DFT results

- amorphous SiO$_{2}$ containing 1.4 free OH per nm², ligand transfer O* + TaF5 → O-TaF4* + F*, which hands F to a top Si atom (originally bonded to 4 O), surface unit cell of 1.45 nm²: transition-state theory on ωB97M-V//r2SCAN+rVV10 (remark: not checked against measurements; a higher saddle may lie on the way; a lower path may exist; one patch of a glass that a learned potential made; the barrier may be largely the molecule's release from another site; the site is in a strained three-membered ring; the surface is metastable, as it has a lower form) log10 r (r in s⁻¹ per free site) from the gas phase at 1 Torr, 350 °C 1.0, log10 of the rate coefficient in s⁻¹ for crossing the activation barrier from the adsorbed state, 150 °C -1.5, log10 of the rate coefficient in s⁻¹ for crossing the activation barrier from the adsorbed state, 250 °C 1.0, log10 of the rate coefficient in s⁻¹ for crossing the activation barrier from the adsorbed state, 350 °C 2.8
- H-saturated diamond(111) with every topmost C atom capped by one H, etch step (*C)3CH + CH3(g) → (*C)3C• + CH4(g) (CH3• taking H), 0.88 nm² supercell: transition-state theory on r2SCAN+rVV10 (remark: this method missed its lab check on barriers; semilocal DFT tends to lower or remove radicals' barriers) log₁₀ of the barrier-crossing rate (s⁻¹ per free site) from the gas phase at 25 °C and 1 Torr 0.5, log₁₀ of the barrier-crossing rate (s⁻¹ per free site) from the gas phase at 250 °C and 1 Torr 1.9, log₁₀ of the barrier-crossing rate (s⁻¹ per free site) from the gas phase at 600 °C and 1 Torr 2.9, log₁₀[k(25 °C)/s⁻¹] for reaction from the adsorbed complex 7.3
- H-terminated Ge(001)-(2×1), reaction CH3(g) + H* → CH4(g) (abstraction by a radical) at a surface Ge atom, surface cell area 2.56 nm²: transition-state theory on HSE06-D3(BJ)//r2SCAN+rVV10 with a ωB97M-V cluster correction (remark: r2SCAN+rVV10 missed its lab check on barriers) log10 r (r in s⁻¹ per free site), from the gas phase at 1 Torr and 300 °C 4.0, log10 r (r in s⁻¹ per free site), from the gas phase at 1 Torr and 400 °C 4.0, log10 r (r in s⁻¹ per free site), from the gas phase at 1 Torr and 500 °C 4.1
- H-terminated Si(001)-(2×1), reaction CH3(g) + H* → CH4(g) (abstraction by a radical) at a surface Si atom, 2.36 nm² surface cell: transition-state theory on HSE06-D3(BJ)//r2SCAN+rVV10 (remark: r2SCAN+rVV10 missed its lab check on barriers) log10 of the barrier-crossing rate in s⁻¹ per vacant site from the gas phase at 400 °C and 1 Torr 4.6, log10 of the barrier-crossing rate in s⁻¹ per vacant site from the gas phase at 600 °C and 1 Torr 4.7, log10 of the barrier-crossing rate in s⁻¹ per vacant site from the gas phase at 800 °C and 1 Torr 4.8, log10 of the barrier-crossing rate in s⁻¹ per vacant site from the gas phase at 1000 °C and 1 Torr 4.9
- clean (10$\bar{1}$0) surface of AlN, reaction SiH4(g) → SiH3* + H* (dissociative adsorption; SiH3 goes to the Al atom and H to the N atom) at two top atoms that face each other across a trough (bare Al and bare N), surface cell area 1.23 nm²: transition-state theory on rev-vdW-DF2//r2SCAN+rVV10 (remark: r2SCAN+rVV10 missed its lab check on barriers) log10 r (r in s⁻¹ per free site), from the gas phase at 1 Torr and 1100 °C 3.3, log10 r (r in s⁻¹ per free site), from the gas phase at 1 Torr and 1350 °C 3.4, log10 r (r in s⁻¹ per free site), from the gas phase at 1 Torr and 1600 °C 3.5, lg(k/s⁻¹), adsorbed state → TS, at 1100 °C 10.8, lg(k/s⁻¹), adsorbed state → TS, at 1350 °C 11.1
- β-Si3N4(0001) with 6.0 NH2 and 6.0 NH per nm², reaction N-H* + SnCl4 → N-SnCl3* + HCl (first ligand exchange), 1.50 nm² cell: transition-state theory on rev-vdW-DF2//r2SCAN+rVV10 (remark: r2SCAN+rVV10 missed its lab check on barriers) log10 of the barrier-crossing rate in s⁻¹ per vacant site from the gas phase at 200 °C and 1 Torr -2.2, log10 of the barrier-crossing rate in s⁻¹ per vacant site from the gas phase at 300 °C and 1 Torr -1.8, log10 of the barrier-crossing rate in s⁻¹ per vacant site from the gas phase at 400 °C and 1 Torr -1.5, log10(k$_{f}$/s⁻¹) at 100 °C starting from the adsorbed pre-reaction complex -4.0, log10(k$_{f}$/s⁻¹) at 200 °C starting from the adsorbed pre-reaction complex -0.6, log10(k$_{f}$/s⁻¹) at 300 °C starting from the adsorbed pre-reaction complex 1.6
- clean copper (100) surface, reaction H2O → OH* + H* (dissociative adsorption), surface cell area 1.01 nm²: transition-state theory on rev-vdW-DF2//r2SCAN+rVV10 (remark: r2SCAN+rVV10 missed its lab check on barriers) log10 r (r in s⁻¹ per free site), from the gas phase at 1 Torr and 100 °C -2.9, log10 r (r in s⁻¹ per free site), from the gas phase at 1 Torr and 200 °C -1.8, log10 r (r in s⁻¹ per free site), from the gas phase at 1 Torr and 300 °C -1.0, log10 r (r in s⁻¹ per free site), from the gas phase at 1 Torr and 400 °C -0.5, lg(k/s⁻¹), adsorbed state → TS, at 100 °C 2.1, lg(k/s⁻¹), adsorbed state → TS, at 200 °C 4.0
- uncovered monoclinic ZrO$_{2}$ ($\bar{1}$11), ligand transfer O* + CF4 → O-CF3* + F*, which hands F to a top Zr atom (originally bonded to 6 O), surface unit cell of 1.33 nm²: transition-state theory on ωB97M-V//r2SCAN+rVV10 (remark: not checked against measurements) log10 r (r in s⁻¹ per free site) from the gas phase at 1 Torr, 150 °C -21.3, log10 r (r in s⁻¹ per free site) from the gas phase at 1 Torr, 250 °C -16.8, log10 r (r in s⁻¹ per free site) from the gas phase at 1 Torr, 350 °C -13.7, log10 of the rate coefficient in s⁻¹ for crossing the activation barrier from the adsorbed state, 150 °C -14.7, log10 of the rate coefficient in s⁻¹ for crossing the activation barrier from the adsorbed state, 250 °C -9.6, log10 of the rate coefficient in s⁻¹ for crossing the activation barrier from the adsorbed state, 350 °C -6.1
- bare zinc-blende ZnS(110), etch step HF(g) → F (on 1 Zn) + H (on 1 S), with the surface's Zn-S parted (HF splitting its H-F bond, starting over Zn and S), 1.22 nm² cell: transition-state theory on r2SCAN+rVV10 (remark: not checked against measurements) log10 r (r in s⁻¹ per free site) from the gas phase at 1 Torr, 250 °C 0.8, log10 r (r in s⁻¹ per free site) from the gas phase at 1 Torr, 600 °C 1.7, log10 of the rate coefficient in s⁻¹ for crossing the activation barrier from the adsorbed state, 25 °C -1.1, log10 of the rate coefficient in s⁻¹ for crossing the activation barrier from the adsorbed state, 250 °C 4.8, log10 of the rate coefficient in s⁻¹ for crossing the activation barrier from the adsorbed state, 600 °C 7.9
- uncovered monoclinic WO$_{3}$ (001), etch step SF6(g) → F (on 1 W) + SF5 (on 1 O) (SF6 breaking its S-F bond), surface unit cell of 1.08 nm²: transition-state theory on HSE06-D3(BJ)//r2SCAN+rVV10 (remark: not checked against measurements; a lower path may exist) log10 r (r in s⁻¹ per free site) from the gas phase at 1 Torr, 25 °C -43.6, log10 r (r in s⁻¹ per free site) from the gas phase at 1 Torr, 250 °C -24.0, log10 r (r in s⁻¹ per free site) from the gas phase at 1 Torr, 600 °C -13.3, log10 of the rate coefficient in s⁻¹ for crossing the activation barrier from the adsorbed state, 25 °C -38.9, log10 of the rate coefficient in s⁻¹ for crossing the activation barrier from the adsorbed state, 250 °C -16.9, log10 of the rate coefficient in s⁻¹ for crossing the activation barrier from the adsorbed state, 600 °C -5.2
- β-ZrF4(100), ligand transfer F* + SiBr4 → Br* + SiFBr3, which hands Br to a top Zr atom (originally bonded to 6 F), 1.54 nm² cell: transition-state theory on rev-vdW-DF2//r2SCAN+rVV10 (remark: r2SCAN+rVV10 missed its lab check on barriers) log10 r (r in s⁻¹ per free site) from the gas phase at 1 Torr, 150 °C -7.2, log10 r (r in s⁻¹ per free site) from the gas phase at 1 Torr, 250 °C -5.9, log10 r (r in s⁻¹ per free site) from the gas phase at 1 Torr, 350 °C -5.0, log10 of the rate coefficient in s⁻¹ for crossing the activation barrier from the adsorbed state, 150 °C 1.7, log10 of the rate coefficient in s⁻¹ for crossing the activation barrier from the adsorbed state, 250 °C 3.7, log10 of the rate coefficient in s⁻¹ for crossing the activation barrier from the adsorbed state, 350 °C 5.0
- clean (110) facet of In$_{0.5}$Ga$_{0.5}$As, etch step CH2F2(g) → CH2F (on 1 As) + F (on 1 Ga) (CH2F2 breaking its C-F bond), 1.46 nm² supercell: transition-state theory on RPBE//r2SCAN+rVV10 (remark: not checked against measurements; the alloy is an ordered stand-in) log₁₀ of the barrier-crossing rate (s⁻¹ per free site) from the gas phase at 25 °C and 1 Torr -18.0, log₁₀ of the barrier-crossing rate (s⁻¹ per free site) from the gas phase at 250 °C and 1 Torr -9.6, log₁₀ of the barrier-crossing rate (s⁻¹ per free site) from the gas phase at 600 °C and 1 Torr -4.9